Task: estimate the HSE06 on r2SCAN geometries result for Mg on Si's site at the Si core of the basal 90° Shockley partial in hexagonal silicon carbide (SiC) in P6₃mc, no. 186 (4H polytype, Burgers vector 1/3⟨1-100⟩, line along ⟨11-20⟩, glide plane (0001), core structure: glide set, with the single-period reconstruction, one defect per 12.3 Å of line) (remark: not checked against measurements).
Answer: most stable charge state at the dislocation core with the Fermi level at mid-gap 0.00 e, most stable charge state in the bulk with the Fermi level at mid-gap -2 e, core-site defect level (+1/0) above bulk Ev 0.89 eV, core-site defect level (0/-1) above bulk Ev 1.93 eV, core-site defect level (-1/-2) above bulk Ev 1.99 eV and (+1/0) transition level above the bulk valence band maximum for the defect in bulk material 0.32 eV

Q: What does HSE06 on r2SCAN geometries give for Sb on As's site at the perfect screw dislocation in cubic gallium arsenide (GaAs) in F-43m, no. 216 (Burgers vector 1/2⟨110⟩, line along ⟨110⟩, core structure: glide set, reconstructed with a double period, one defect per 16.0 Å of line) (remark: not checked against measurements)?
A: The most stable charge state at the dislocation core with the Fermi level at mid-gap is 0.00 e, the most stable charge state in the bulk with the Fermi level at mid-gap is 0.00 e and the core-site defect level (0/-1) above bulk Ev is 1.11 eV.